DFT results

V_In with 3 added H near the a-HfO2/a-In2O3 interface, 3.0 Å into the amorphous In2O3 from interface 1 by hybrid DFT (HSE06) (remark: one site in one model; includes a wider rearrangement of the stack; an unsure charge correction; not checked against measurements) => binding energy (positive if bound) relative to 3 separate atoms of interstitial H 4.9 Å into the amorphous In2O3 (Fermi level at the VBM of amorphous In2O3) 0.10 eV, binding energy (positive if bound) relative to 3 separate atoms of interstitial H 4.9 Å into the amorphous In2O3 (Fermi level at mid-gap of amorphous In2O3) -0.10 eV